Simulation summary

[B3LYP-D4/C-PCM] second intermediate (IM2) in Si-N bond cleavage by HF(aq) in silicon nitride modeled as the cluster SiF3-N(SiH3)2, 6 further explicit waters, etchant at 1 mol/L, associative path; at this point: adduct: Si–N distance to the leaving group = 1.811 Å, new-bond length d(Si–O) = 1.907 Å, angle subtended at the central atom by the added group and the leaving group = 89 deg
[B3LYP-D4/C-PCM] third transition state in the aqueous cleavage of the Si-N bond of Si(NHSiH3)(OH)2-NHSiH3 (a cluster model of silicon nitride) by OH⁻ with N(CH3)4⁺, 3 further explicit waters, etchant at 1 mol/L, its parts already together, associative path; at this point: Si-N breaks and H transfer: Si–N distance to the leaving group = 2.361 Å, imaginary-mode frequency νi (magnitude) = 103 cm⁻¹
[B3LYP-D4/C-PCM] first transition state in the aqueous cleavage of the Si-N bond of Si(NH2)F2-N(SiH3)2 (a cluster model of silicon nitride) by F⁻ with NH4⁺, 3 further explicit waters, etchant at 1 mol/L, its parts already together, associative path; at this point: Si-F forms (remark: the vibrations don't confirm a saddle): Si–N distance to the leaving group = 1.698 Å, imaginary-mode frequency νi (magnitude) = 27 cm⁻¹, forming Si–F bond distance = 3.153 Å, ∠(incoming group···central atom–leaving group) = 76 deg
[B3LYP-D4/C-PCM] fourth intermediate in the aqueous cleavage of the Si-N bond of Si(NH2)2(OH)-NH2 (a cluster model of silicon nitride) by HF with H3PO4, 3 further explicit waters, etchant at 1 mol/L, its parts already together, associative path; at this point: adduct: Si–N distance to the leaving group = 1.907 Å, new-bond length d(Si–F) = 1.628 Å, angle subtended at the central atom by the added group and the leaving group = 89 deg
[B3LYP-D4/C-PCM] fifth transition state in the aqueous cleavage of the Si-N bond of SiF3-NHSiH3 (a cluster model of silicon nitride) by HF2⁻, 6 further explicit waters, etchant at 1 mol/L, associative path; at this point: Si-N breaks and H transfer: Si–N distance to the leaving group = 2.955 Å, imaginary-mode frequency νi (magnitude) = 83 cm⁻¹
[B3LYP-D4/C-PCM] third intermediate in the aqueous cleavage of the Si-N bond of Si(NH2)3-NH2 (a cluster model of silicon nitride) by acid hydrolysis with H3O⁺, 6 further explicit waters, etchant at 1 mol/L, associative path; at this point: adduct: Si–N distance to the leaving group = 1.953 Å, new-bond length d(Si–O) = 1.668 Å, angle subtended at the central atom by the added group and the leaving group = 88 deg
[B3LYP-D4/C-PCM] the second transition state in the aqueous cleavage of the Si-N bond of Si(NHSiH3)2(NH2)-NH2 (a cluster model of silicon nitride) by two HF, 3 further explicit waters, etchant at 1 mol/L, its parts already together, associative path; at this point: 2 H transfers: Si–N distance to the leaving group = 1.976 Å, imaginary-mode frequency νi (magnitude) = 916 cm⁻¹
[B3LYP-D4/C-PCM] intermediate 2 for HF2⁻/NH4⁺ cleavage of the Si–N bond in Si(CH3)(NH2)2–NHSiH3, a cluster model of SiCN, in water, 3 further explicit waters, etchant at 1 mol/L, its parts already together, associative path; at this point: adduct: Si–N distance to the leaving group = 1.726 Å, new-bond length d(Si–F) = 1.730 Å, angle subtended at the central atom by the added group and the leaving group = 90 deg
[ωB97X-D3(BJ)] transition state of the gas-phase ligand exchange Sn(N(CH3)2)4 + SiH2Cl2 → Sn(N(CH3)2)3Cl + SiH2ClN(CH3)2, singlet PES: forming Si–N bond length = 1.91 Å, Si–N Mayer bond order (forming bond) = 0.72
[B3LYP-D4/C-PCM] first TS in the Si-N bond-breaking reaction of HF2⁻(aq) with the SiCN model cluster Si(OH)3-N(CH3)SiH3, 3 further explicit waters, etchant at 1 mol/L, associative path; at this point: Si-F forms: Si–N distance to the leaving group = 1.878 Å, imaginary-mode frequency νi (magnitude) = 173 cm⁻¹, forming Si–F bond distance = 2.376 Å, ∠(incoming group···central atom–leaving group) = 169 deg
[B3LYP-D4/C-PCM] first transition state in the aqueous cleavage of the Si-N bond of Si(CH3)(NH2)2-NHSiH3 (a cluster model of SiCN) by HO2⁻ (keeping its O-O bond), 3 further explicit waters, etchant at 1 mol/L, associative path; at this point: Si-O forms: Si–N distance to the leaving group = 1.745 Å, imaginary-mode frequency νi (magnitude) = 101 cm⁻¹, forming Si–O bond distance = 2.284 Å, ∠(incoming group···central atom–leaving group) = 79 deg
[B3LYP-D4/C-PCM] first transition state in the aqueous cleavage of the Si-N bond of Si(SiH3)3-NHSiH3 (a cluster model of silicon-rich nitride) by HF with H3O⁺, 3 further explicit waters, etchant at 1 mol/L, its parts already together, associative path; at this point: Si-F forms and 2 H transfers: Si–N distance to the leaving group = 1.932 Å, imaginary-mode frequency νi (magnitude) = 122 cm⁻¹, forming Si–F bond distance = 2.388 Å, ∠(incoming group···central atom–leaving group) = 180 deg